Calculated properties

| compound | case | method | remark | result |
|---|---|---|---|---|
| amorphous In-Ga-Zn-O (In:Ga:Zn = 10:1:1) | O atom (neighbours In at 2.04 Å (which has 6 O), In at 2.05 Å (5 O), In at 2.11 Å (6 O)), defect-free, quenched sample 5, 1 eV broadening, energy scale calibrated to ZnO's measured peak | r2SCAN with half a core hole | not checked against measurements; a learned potential made the glass | oxygen K-edge photoabsorption cross section at peak 1 of 2 1.10 Mb; σ_peak (O K-edge, 2nd of 2 peaks) 0.86 Mb |
| amorphous In-Ga-Zn-O (In:Ga:Zn = 1:2:1) | O atom (neighbours Ga at 1.81 Å (which has 4 O), Ga at 1.86 Å (4 O)), defect-free, quenched sample 8, 1 eV broadening, energy scale calibrated to ZnO's measured peak | r2SCAN with a full core hole | not checked against measurements; a learned potential made the glass | oxygen K-edge photoabsorption cross section at peak 1 of 4 0.91 Mb; σ_peak (O K-edge, 2nd of 4 peaks) 0.82 Mb; absolute height of the 3rd of 4 oxygen K-edge absorption peaks 0.81 Mb; O K-edge NEXAFS peak height (absolute cross section, 4th of 4 peaks) 0.41 Mb |
| amorphous ternary oxide containing indium and gallium in a mole ratio of 1 to 1 | O atom (neighbours Ga at 1.87 Å (which has 4 O), In at 2.00 Å (4 O), In at 2.25 Å (5 O); 2.16 Å from the defect) at an O vacancy (charge +2; the missing O was bonded to 3 In and 1 Ga; nearest metals In at 2.3 Å, Ga at 2.4 Å, In at 2.6 Å, In at 2.8 Å and In at 3.8 Å), 1 eV broadening, energy scale calibrated to ZnO's measured peak | r2SCAN with a full core hole | not checked against measurements; a learned potential made the glass | oxygen K-edge photoabsorption cross section at peak 1 of 5 0.32 Mb; σ_peak (O K-edge, 2nd of 5 peaks) 0.86 Mb; absolute height of the 3rd of 5 oxygen K-edge absorption peaks 0.91 Mb; O K-edge NEXAFS peak height (absolute cross section, 4th of 5 peaks) 0.67 Mb; O K-edge NEXAFS peak height (absolute cross section, 5th of 5 peaks) 0.39 Mb |
| amorphous In-Ga-Zn-O (In:Ga:Zn = 3:1:1) | O atom (neighbours In at 2.03 Å (which has 5 O), In at 2.04 Å (5 O), In at 2.16 Å (6 O); 3.88 Å from the defect) at an O vacancy (charge 0; the missing O was bonded to 1 In and 2 Ga; nearest metals In at 1.4 Å, Ga at 1.8 Å, Ga at 2.3 Å, In at 3.5 Å and In at 3.5 Å), 1 eV broadening, energy scale calibrated to ZnO's measured peak | r2SCAN with a full core hole | not checked against measurements; a learned potential made the glass; it may ionize in a larger cell | oxygen K-edge photoabsorption cross section at peak 1 of 3 0.85 Mb; σ_peak (O K-edge, 2nd of 3 peaks) 0.68 Mb; absolute height of the 3rd of 3 oxygen K-edge absorption peaks 0.46 Mb |
| amorphous ternary oxide containing indium and gallium in a mole ratio of 1 to 5 | O atom (neighbours Ga at 1.86 Å (which has 4 O), Ga at 1.92 Å (3 O), Ga at 1.98 Å (5 O); 2.4 Å from the defect) at an O vacancy (charge 0; the missing O was bonded to 1 In and 2 Ga; nearest metals In at 1.4 Å, Ga at 1.5 Å, Ga at 2.5 Å, In at 3.4 Å and Ga at 3.6 Å), 1 eV broadening, energy scale calibrated to ZnO's measured peak | r2SCAN with half a core hole | not checked against measurements; a learned potential made the glass | oxygen K-edge photoabsorption cross section at peak 1 of 2 1.26 Mb; σ_peak (O K-edge, 2nd of 2 peaks) 0.75 Mb |
| amorphous In-Ga-Zn-O (In:Ga:Zn = 3:2:1) | O atom (neighbours Ga at 1.82 Å (which has 4 O), In at 2.11 Å (6 O), In at 2.22 Å (6 O)), defect-free, quenched sample 7, 1 eV broadening, energy scale calibrated to ZnO's measured peak | r2SCAN with a full core hole | not checked against measurements; a learned potential made the glass | oxygen K-edge photoabsorption cross section at peak 1 of 3 1.07 Mb; σ_peak (O K-edge, 2nd of 3 peaks) 0.79 Mb; absolute height of the 3rd of 3 oxygen K-edge absorption peaks 0.39 Mb |
| amorphous In-Ga-Zn-O (In:Ga:Zn = 3:1:2) | O atom (neighbours Ga at 1.83 Å (which has 4 O), Zn at 1.97 Å (4 O), In at 2.05 Å (5 O), Zn at 2.42 Å (6 O)), defect-free, quenched sample 6, 1 eV broadening, energy scale calibrated to ZnO's measured peak | r2SCAN with a full core hole | not checked against measurements; a learned potential made the glass | oxygen K-edge photoabsorption cross section at peak 1 of 2 1.15 Mb; σ_peak (O K-edge, 2nd of 2 peaks) 0.64 Mb |
| amorphous ternary oxide containing indium and zinc in a mole ratio of 1 to 3 | O atom (neighbours Zn at 1.81 Å (which has 3 O), Zn at 1.88 Å (4 O), Zn at 2.06 Å (4 O), Zn at 2.07 Å (4 O); 2.76 Å from the defect) at an O vacancy (charge +2; the missing O was bonded to 1 In and 3 Zn; nearest metals Zn at 2.4 Å, In at 2.4 Å, Zn at 2.5 Å, Zn at 2.7 Å and Zn at 2.9 Å), 1 eV broadening, energy scale calibrated to ZnO's measured peak | LAK with a full core hole on r2SCAN geometries | not checked against measurements; a learned potential made the glass | peak photoabsorption cross section in the single-peaked O K-edge spectrum 1.08 Mb |
| amorphous In-Ga-Zn oxide (In:Ga:Zn = 2:1:3) | O atom (neighbours Ga at 1.89 Å (which has 4 O), Zn at 2.07 Å (5 O), Zn at 2.09 Å (4 O), In at 2.20 Å (6 O)), defect-free, quenched sample 5, 1 eV broadening, energy scale calibrated to ZnO's measured peak | LAK with a full core hole on r2SCAN geometries | not checked against measurements; a learned potential made the glass | oxygen K-edge photoabsorption cross section at peak 1 of 2 1.15 Mb; σ_peak (O K-edge, 2nd of 2 peaks) 0.93 Mb |
| amorphous In-Ga-Zn-O (In:Ga:Zn = 4:1:1) | O atom (neighbours In at 2.16 Å (which has 6 O), In at 2.16 Å (6 O), In at 2.23 Å (6 O), In at 2.24 Å (6 O)), defect-free, quenched sample 7, 1 eV broadening, energy scale calibrated to ZnO's measured peak | r2SCAN with half a core hole | not checked against measurements; a learned potential made the glass | oxygen K-edge photoabsorption cross section at peak 1 of 2 1.00 Mb; σ_peak (O K-edge, 2nd of 2 peaks) 1.00 Mb |
| amorphous In-Zn oxide (In:Zn = 1:1) | O atom (neighbours Zn at 1.94 Å (which has 4 O), Zn at 2.04 Å (4 O), In at 2.17 Å (6 O), In at 2.45 Å (4 O); 3.85 Å from the defect) at an O vacancy (charge 0; the missing O was bonded to 1 In and 2 Zn; nearest metals Zn at 1.7 Å, In at 1.8 Å, Zn at 2.3 Å, Zn at 3.4 Å and Zn at 3.5 Å), 1 eV broadening, energy scale calibrated to ZnO's measured peak | r2SCAN with half a core hole | not checked against measurements; a learned potential made the glass; the structure isn't a minimum in HSE06 | oxygen K-edge photoabsorption cross section at peak 1 of 3 0.99 Mb; σ_peak (O K-edge, 2nd of 3 peaks) 0.98 Mb; absolute height of the 3rd of 3 oxygen K-edge absorption peaks 0.43 Mb |
| amorphous ternary oxide containing indium and zinc in a mole ratio of 2 to 1 | O atom (neighbours Zn at 1.94 Å (which has 4 O), In at 2.09 Å (6 O), In at 2.27 Å (6 O), In at 2.30 Å (6 O)), defect-free, quenched sample 3, 1 eV broadening, energy scale calibrated to ZnO's measured peak | r2SCAN with half a core hole | not checked against measurements; a learned potential made the glass | oxygen K-edge photoabsorption cross section at peak 1 of 4 1.00 Mb; σ_peak (O K-edge, 2nd of 4 peaks) 0.92 Mb; absolute height of the 3rd of 4 oxygen K-edge absorption peaks 0.77 Mb; O K-edge NEXAFS peak height (absolute cross section, 4th of 4 peaks) 0.40 Mb |
| amorphous In-Ga oxide (In:Ga = 3:1) | O atom (neighbours Ga at 1.85 Å (which has 4 O), In at 2.10 Å (6 O), In at 2.24 Å (6 O)), defect-free, quenched sample 5, 1 eV broadening, energy scale calibrated to ZnO's measured peak | r2SCAN with half a core hole | not checked against measurements; a learned potential made the glass | oxygen K-edge photoabsorption cross section at peak 1 of 4 1.22 Mb; σ_peak (O K-edge, 2nd of 4 peaks) 0.92 Mb; absolute height of the 3rd of 4 oxygen K-edge absorption peaks 0.76 Mb; O K-edge NEXAFS peak height (absolute cross section, 4th of 4 peaks) 0.36 Mb |
| amorphous In-Ga-Zn-O (In:Ga:Zn = 2:1:2) | O atom (of a hydroxyl; neighbours In at 2.10 Å (which has 5 O), In at 2.20 Å (6 O); H at 1.008 Å; 1.01 Å from the defect) at interstitial H (charge +1; as a hydroxyl; nearest metals Zn at 2.5 Å, In at 2.6 Å, In at 2.7 Å, Zn at 2.9 Å and In at 3.1 Å), 1 eV broadening, energy scale calibrated to ZnO's measured peak | r2SCAN with a full core hole | not checked against measurements; a learned potential made the glass | oxygen K-edge photoabsorption cross section at peak 1 of 2 0.76 Mb; σ_peak (O K-edge, 2nd of 2 peaks) 1.18 Mb |
| amorphous In-Ga-Zn-O (In:Ga:Zn = 2:3:1) | O atom (neighbours Zn at 1.89 Å (which has 4 O), In at 2.04 Å (4 O), In at 2.20 Å (6 O)), defect-free, quenched sample 3, 1 eV broadening, energy scale calibrated to ZnO's measured peak | r2SCAN with a full core hole | not checked against measurements; a learned potential made the glass | oxygen K-edge photoabsorption cross section at peak 1 of 3 0.81 Mb; σ_peak (O K-edge, 2nd of 3 peaks) 0.59 Mb; absolute height of the 3rd of 3 oxygen K-edge absorption peaks 0.64 Mb |
| amorphous ternary oxide containing gallium and zinc in a mole ratio of 1 to 2 | O atom (neighbours Zn at 1.97 Å (which has 4 O), Zn at 1.97 Å (4 O), Zn at 1.98 Å (4 O), Zn at 2.25 Å (4 O); 2.31 Å from the defect) at an O vacancy (charge 0; the missing O was bonded to 4 Zn; nearest metals Zn at 1.7 Å, Zn at 1.8 Å, Zn at 2.0 Å, Zn at 3.1 Å and Zn at 3.3 Å), 1 eV broadening, energy scale calibrated to ZnO's measured peak | LAK with a full core hole on r2SCAN geometries | not checked against measurements; a learned potential made the glass | oxygen K-edge photoabsorption cross section at peak 1 of 2 0.97 Mb; σ_peak (O K-edge, 2nd of 2 peaks) 0.57 Mb |
| amorphous ternary oxide containing indium and gallium in a mole ratio of 1 to 2 | O atom (of a hydroxyl; neighbours Ga at 1.87 Å (which has 4 O), In at 2.17 Å (6 O); H at 1.016 Å; 1.02 Å from the defect) at interstitial H (charge +1; as a hydroxyl; nearest metals Ga at 2.3 Å, In at 2.5 Å, Ga at 2.7 Å, Ga at 2.8 Å and In at 3.1 Å), 1 eV broadening, energy scale calibrated to ZnO's measured peak | r2SCAN with half a core hole | not checked against measurements; a learned potential made the glass | oxygen K-edge photoabsorption cross section at peak 1 of 3 0.63 Mb; σ_peak (O K-edge, 2nd of 3 peaks) 1.75 Mb; absolute height of the 3rd of 3 oxygen K-edge absorption peaks 0.37 Mb |
| amorphous In-Ga-Zn-O (In:Ga:Zn = 2:2:1) | O atom (of a hydroxyl; neighbours Ga at 1.86 Å (which has 4 O), In at 2.09 Å (6 O); H at 1.034 Å; 1.03 Å from the defect) at interstitial H (charge +1; as a hydroxyl; nearest metals Ga at 2.5 Å, Ga at 2.5 Å, In at 2.6 Å, Ga at 2.7 Å and In at 3.1 Å), 1 eV broadening, energy scale calibrated to ZnO's measured peak | LAK with a full core hole on r2SCAN geometries | not checked against measurements; a learned potential made the glass | oxygen K-edge photoabsorption cross section at peak 1 of 4 0.68 Mb; σ_peak (O K-edge, 2nd of 4 peaks) 0.90 Mb; absolute height of the 3rd of 4 oxygen K-edge absorption peaks 1.37 Mb; O K-edge NEXAFS peak height (absolute cross section, 4th of 4 peaks) 0.62 Mb |
| amorphous ternary oxide containing gallium and zinc in a mole ratio of 2 to 1 | O atom (neighbours Zn at 1.88 Å (which has 4 O), Zn at 1.91 Å (4 O), Zn at 1.95 Å (5 O); 2.32 Å from the defect) at an O vacancy (charge 0; the missing O was bonded to 2 Ga and 2 Zn; nearest metals Ga at 1.4 Å, Ga at 1.6 Å, Zn at 2.1 Å, Zn at 2.6 Å and Ga at 3.4 Å), 1 eV broadening, energy scale calibrated to ZnO's measured peak | LAK with a full core hole on r2SCAN geometries | not checked against measurements; a learned potential made the glass | oxygen K-edge photoabsorption cross section at peak 1 of 4 0.95 Mb; σ_peak (O K-edge, 2nd of 4 peaks) 0.53 Mb; absolute height of the 3rd of 4 oxygen K-edge absorption peaks 0.49 Mb; O K-edge NEXAFS peak height (absolute cross section, 4th of 4 peaks) 0.49 Mb |
| amorphous Ga-Zn oxide (Ga:Zn = 5:1) | O atom (neighbours Ga at 1.83 Å (which has 4 O), Ga at 1.96 Å (5 O), Ga at 1.97 Å (5 O)), defect-free, quenched sample 7, 1 eV broadening, energy scale calibrated to ZnO's measured peak | r2SCAN with a full core hole | not checked against measurements; a learned potential made the glass | oxygen K-edge photoabsorption cross section at peak 1 of 3 1.02 Mb; σ_peak (O K-edge, 2nd of 3 peaks) 0.82 Mb; absolute height of the 3rd of 3 oxygen K-edge absorption peaks 0.46 Mb |
| amorphous Ga-Zn oxide (Ga:Zn = 1:1) | mean spectrum of 8 random O atoms, defect-free, quenched sample 7, 1 eV broadening, energy scale calibrated to ZnO's measured peak | LAK with a full core hole on r2SCAN geometries | not checked against measurements; a learned potential made the glass | peak photoabsorption cross section in the single-peaked O K-edge spectrum 1.08 Mb |
| a-InGaZnO4 (low density, 5.53 g/cc) | O atom (neighbours Zn at 1.87 Å (which has 3 O), Zn at 1.90 Å (4 O), In at 2.07 Å (4 O)), defect-free, quenched sample 8, 1 eV broadening, energy scale calibrated to ZnO's measured peak | LAK with a full core hole on r2SCAN geometries | not checked against measurements; a learned potential made the glass | oxygen K-edge photoabsorption cross section at peak 1 of 4 0.90 Mb; σ_peak (O K-edge, 2nd of 4 peaks) 0.75 Mb; absolute height of the 3rd of 4 oxygen K-edge absorption peaks 0.48 Mb; O K-edge NEXAFS peak height (absolute cross section, 4th of 4 peaks) 0.50 Mb |
| amorphous In-Ga-Zn-O (In:Ga:Zn = 1:3:2) | O atom (neighbours Ga at 1.81 Å (which has 4 O), Zn at 1.89 Å (4 O), In at 2.17 Å (5 O)), defect-free, quenched sample 7, 1 eV broadening, energy scale calibrated to ZnO's measured peak | r2SCAN with half a core hole | not checked against measurements; a learned potential made the glass | peak photoabsorption cross section in the single-peaked O K-edge spectrum 1.22 Mb |
| Ga2O3 (amorphous) | O atom (neighbours Ga at 1.86 Å (which has 4 O), Ga at 1.88 Å (5 O), Ga at 1.95 Å (5 O)), defect-free, quenched sample 6, 1 eV broadening, energy scale calibrated to ZnO's measured peak | r2SCAN with half a core hole | not checked against measurements; a learned potential made the glass | oxygen K-edge photoabsorption cross section at peak 1 of 2 1.13 Mb; σ_peak (O K-edge, 2nd of 2 peaks) 0.86 Mb |
| amorphous In-Ga-Zn-O (In:Ga:Zn = 1:1:4) | O atom (neighbours Zn at 1.91 Å (which has 4 O), Zn at 2.00 Å (4 O), Zn at 2.11 Å (4 O), In at 2.16 Å (6 O)), defect-free, quenched sample 5, 1 eV broadening, energy scale calibrated to ZnO's measured peak | r2SCAN with a full core hole | not checked against measurements; a learned potential made the glass | peak photoabsorption cross section in the single-peaked O K-edge spectrum 1.29 Mb |
| amorphous In-Ga oxide (In:Ga = 2:1) | O atom (neighbours Ga at 2.00 Å (which has 5 O), In at 2.11 Å (6 O), In at 2.16 Å (6 O), In at 2.21 Å (5 O)), defect-free, quenched sample 7, 1 eV broadening, energy scale calibrated to ZnO's measured peak | r2SCAN with half a core hole | not checked against measurements; a learned potential made the glass | oxygen K-edge photoabsorption cross section at peak 1 of 3 0.97 Mb; σ_peak (O K-edge, 2nd of 3 peaks) 0.80 Mb; absolute height of the 3rd of 3 oxygen K-edge absorption peaks 1.02 Mb |
| amorphous ternary oxide containing indium and zinc in a mole ratio of 1 to 2 | O atom (neighbours Zn at 1.85 Å (which has 3 O), Zn at 1.97 Å (4 O), In at 2.11 Å (5 O), In at 2.46 Å (6 O)), defect-free, quenched sample 7, rearranged to a lower form, 1 eV broadening, energy scale calibrated to ZnO's measured peak | r2SCAN with a full core hole | not checked against measurements; a learned potential made the glass | oxygen K-edge photoabsorption cross section at peak 1 of 3 0.76 Mb; σ_peak (O K-edge, 2nd of 3 peaks) 0.91 Mb; absolute height of the 3rd of 3 oxygen K-edge absorption peaks 0.40 Mb |
| amorphous In-Ga-Zn-O (In:Ga:Zn = 2:1:1) | O atom (neighbours Ga at 1.81 Å (which has 4 O), In at 2.11 Å (5 O), In at 2.13 Å (5 O)), defect-free, quenched sample 5, 1 eV broadening, energy scale calibrated to ZnO's measured peak | r2SCAN with half a core hole | not checked against measurements; a learned potential made the glass | oxygen K-edge photoabsorption cross section at peak 1 of 3 0.81 Mb; σ_peak (O K-edge, 2nd of 3 peaks) 1.16 Mb; absolute height of the 3rd of 3 oxygen K-edge absorption peaks 1.20 Mb |
| amorphous In-Zn oxide (In:Zn = 1:5) | O atom (neighbours Zn at 1.99 Å (which has 4 O), Zn at 2.00 Å (4 O), Zn at 2.06 Å (4 O), In at 2.08 Å (5 O)), defect-free, quenched sample 3, 1 eV broadening, energy scale calibrated to ZnO's measured peak | LAK with a full core hole on r2SCAN geometries | not checked against measurements; a learned potential made the glass | oxygen K-edge photoabsorption cross section at peak 1 of 3 0.91 Mb; σ_peak (O K-edge, 2nd of 3 peaks) 1.11 Mb; absolute height of the 3rd of 3 oxygen K-edge absorption peaks 0.38 Mb |
| amorphous In-Ga-Zn-O (In:Ga:Zn = 4:2:3) | O atom (neighbours Ga at 2.04 Å (which has 5 O), Zn at 2.06 Å (4 O), In at 2.11 Å (4 O), In at 2.26 Å (6 O); 2.77 Å from the defect) at an O vacancy (charge +2; the missing O was bonded to 1 In, 1 Ga and 1 Zn; nearest metals In at 2.3 Å, Zn at 2.7 Å, Zn at 2.7 Å, Ga at 3.2 Å and Ga at 3.4 Å), 1 eV broadening, energy scale calibrated to ZnO's measured peak | r2SCAN with a full core hole | not checked against measurements; a learned potential made the glass; includes a lasting rearrangement of the glass | oxygen K-edge photoabsorption cross section at peak 1 of 3 0.94 Mb; σ_peak (O K-edge, 2nd of 3 peaks) 0.76 Mb; absolute height of the 3rd of 3 oxygen K-edge absorption peaks 0.48 Mb |
| amorphous ternary oxide containing gallium and zinc in a mole ratio of 1 to 5 | O atom (neighbours Ga at 1.85 Å (which has 4 O), Zn at 1.94 Å (4 O), Zn at 1.99 Å (4 O); 2.36 Å from the defect) at an O vacancy (charge +2; the missing O was bonded to 1 Ga and 2 Zn; nearest metals Zn at 2.0 Å, Zn at 2.7 Å, Ga at 2.7 Å, Zn at 2.8 Å and Zn at 3.0 Å), 1 eV broadening, energy scale calibrated to ZnO's measured peak | r2SCAN with half a core hole | not checked against measurements; a learned potential made the glass; includes a lasting rearrangement of the glass | oxygen K-edge photoabsorption cross section at peak 1 of 3 0.82 Mb; σ_peak (O K-edge, 2nd of 3 peaks) 0.99 Mb; absolute height of the 3rd of 3 oxygen K-edge absorption peaks 0.67 Mb |
| amorphous In-Ga-Zn-O (In:Ga:Zn = 5:1:6) | O atom (neighbours Zn at 1.98 Å (which has 5 O), Zn at 2.02 Å (4 O), In at 2.20 Å (6 O), In at 2.33 Å (5 O)), defect-free, quenched sample 5, 1 eV broadening, energy scale calibrated to ZnO's measured peak | r2SCAN with a full core hole | not checked against measurements; a learned potential made the glass | oxygen K-edge photoabsorption cross section at peak 1 of 3 1.29 Mb; σ_peak (O K-edge, 2nd of 3 peaks) 0.82 Mb; absolute height of the 3rd of 3 oxygen K-edge absorption peaks 0.41 Mb |